Computed values

amorphous InGaZnO4 (a-InGaZnO4), O atom (neighbours Ga at 1.83 Å (which has 4 O), Zn at 2.02 Å (5 O), In at 2.06 Å (5 O)), defect-free quenched configuration #5, spectral broadening 1 eV, measured ZnO peak used as the energy calibration standard by r2SCAN with a full core hole (remark: such values missed their lab check; a learned potential made the glass) -> onset of the O K-edge absorption (where the cross-section reaches 0.25 Mb) 531.61 eV, centroid of the O K-edge absorption (over 528 to 548 eV) 538.41 eV, peak energy of the O K-edge absorption (1st of 3 peaks) 533.4 eV, peak energy of the O K-edge absorption (2nd of 3 peaks) 535.4 eV, peak energy of the O K-edge absorption (3rd of 3 peaks) 538.1 eV
In-Ga-O in the amorphous phase (In:Ga at. ratio 1:1), O atom (neighbours Ga at 1.84 Å (which has 4 O), Ga at 1.92 Å (4 O), In at 2.09 Å (5 O); 2.4 Å from the defect) at an O vacancy (charge +2; the missing O was bonded to 2 In and 1 Ga; nearest metals In at 2.2 Å, In at 2.2 Å, Ga at 2.3 Å, Ga at 3.5 Å and Ga at 3.5 Å), 1 eV smearing, energy calibration from the experimental ZnO peak position by LAK with a full core hole on r2SCAN geometries (remark: such values missed their lab check; a learned potential made the glass) -> onset of the O K-edge absorption (where the cross-section reaches 0.25 Mb) 532.36 eV, centroid of the O K-edge absorption (over 528 to 548 eV) 538.43 eV, peak energy of the O K-edge absorption (1st of 3 peaks) 535.0 eV, peak energy of the O K-edge absorption (2nd of 3 peaks) 536.7 eV, peak energy of the O K-edge absorption (3rd of 3 peaks) 538.6 eV
a-InGaZnO (In:Ga:Zn = 1:1:2), O atom (neighbours Zn at 1.95 Å (which has 4 O), Zn at 2.04 Å (4 O), In at 2.05 Å (5 O), In at 2.14 Å (6 O)), defect-free quenched configuration #1, spectral broadening 1 eV, measured ZnO peak used as the energy calibration standard by r2SCAN with half a core hole (remark: such values missed their lab check; a learned potential made the glass) -> onset of the O K-edge absorption (where the cross-section reaches 0.25 Mb) 531.56 eV, centroid of the O K-edge absorption (over 528 to 548 eV) 539.08 eV, peak energy of the O K-edge absorption (1st of 4 peaks) 534.5 eV, peak energy of the O K-edge absorption (2nd of 4 peaks) 537.9 eV, peak energy of the O K-edge absorption (3rd of 4 peaks) 541.1 eV, peak energy of the O K-edge absorption (4th of 4 peaks) 545.9 eV
a-InGaZnO (In:Ga:Zn = 1:3:2), O atom (neighbours Zn at 1.96 Å (which has 4 O), Ga at 1.98 Å (6 O), In at 2.19 Å (5 O), Zn at 2.28 Å (5 O)), defect-free quenched configuration #1, spectral broadening 1 eV, measured ZnO peak used as the energy calibration standard by r2SCAN with a full core hole (remark: such values missed their lab check; a learned potential made the glass) -> onset of the O K-edge absorption (where the cross-section reaches 0.25 Mb) 531.98 eV, centroid of the O K-edge absorption (over 528 to 548 eV) 538.48 eV, peak energy of the O K-edge absorption (1st of 3 peaks) 534.7 eV, peak energy of the O K-edge absorption (2nd of 3 peaks) 537.8 eV, peak energy of the O K-edge absorption (3rd of 3 peaks) 539.9 eV
amorphous In-Ga-Zn oxide (In:Ga:Zn = 10:1:1), O atom (neighbours In at 2.07 Å (which has 5 O), In at 2.10 Å (6 O), In at 2.10 Å (6 O)), defect-free, quenched sample 2, 1 eV broadening, energy scale calibrated to ZnO's measured peak by r2SCAN with half a core hole (remark: such values missed their lab check; a learned potential made the glass) -> onset of the O K-edge absorption (where the cross-section reaches 0.25 Mb) 531.31 eV, centroid of the O K-edge absorption (over 528 to 548 eV) 538.17 eV, peak energy of the O K-edge absorption (1st of 2 peaks) 533.6 eV, peak energy of the O K-edge absorption (2nd of 2 peaks) 539.0 eV
a-InGaZnO (In:Ga:Zn = 4:2:3), O atom (neighbours Zn at 1.94 Å (which has 4 O), In at 2.05 Å (5 O), In at 2.16 Å (5 O)), defect-free quenched configuration #1, spectral broadening 1 eV, measured ZnO peak used as the energy calibration standard by LAK with a full core hole on r2SCAN geometries (remark: such values missed their lab check; a learned potential made the glass) -> onset of the O K-edge absorption (where the cross-section reaches 0.25 Mb) 531.43 eV, centroid of the O K-edge absorption (over 528 to 548 eV) 538.29 eV, peak energy of the O K-edge absorption (1st of 4 peaks) 533.1 eV, peak energy of the O K-edge absorption (2nd of 4 peaks) 535.2 eV, peak energy of the O K-edge absorption (3rd of 4 peaks) 537.7 eV, peak energy of the O K-edge absorption (4th of 4 peaks) 544.3 eV
amorphous In2O3 (a-In2O3), O atom (neighbours In at 2.07 Å (which has 5 O), In at 2.08 Å (6 O), In at 2.10 Å (5 O); 2.94 Å from the defect) at an O vacancy (charge +2; the missing O was bonded to 3 In; nearest metals In at 2.4 Å, In at 2.6 Å, In at 2.8 Å, In at 3.8 Å and In at 3.9 Å), 1 eV smearing, energy calibration from the experimental ZnO peak position by r2SCAN with half a core hole (remark: such values missed their lab check; a learned potential made the glass) -> onset of the O K-edge absorption (where the cross-section reaches 0.25 Mb) 530.78 eV, centroid of the O K-edge absorption (over 528 to 548 eV) 538.35 eV, peak energy of the O K-edge absorption (1st of 4 peaks) 533.0 eV, peak energy of the O K-edge absorption (2nd of 4 peaks) 535.7 eV, peak energy of the O K-edge absorption (3rd of 4 peaks) 539.5 eV, peak energy of the O K-edge absorption (4th of 4 peaks) 541.9 eV
amorphous In-Ga-Zn oxide (In:Ga:Zn = 1:2:1), O atom (neighbours Ga at 1.88 Å (which has 4 O), Zn at 2.03 Å (4 O), Zn at 2.05 Å (4 O); 3.58 Å from the defect) at an O vacancy (charge +2; the missing O was bonded to 1 In and 2 Ga; nearest metals In at 1.8 Å, Ga at 2.1 Å, Ga at 2.9 Å, Zn at 3.2 Å and Ga at 3.3 Å), 1 eV broadening, energy scale calibrated to ZnO's measured peak by r2SCAN with half a core hole (remark: such values missed their lab check; a learned potential made the glass) -> onset of the O K-edge absorption (where the cross-section reaches 0.25 Mb) 532.35 eV, centroid of the O K-edge absorption (over 528 to 548 eV) 538.53 eV, peak energy of the O K-edge absorption (1st of 3 peaks) 534.5 eV, peak energy of the O K-edge absorption (2nd of 3 peaks) 537.5 eV, peak energy of the O K-edge absorption (3rd of 3 peaks) 544.1 eV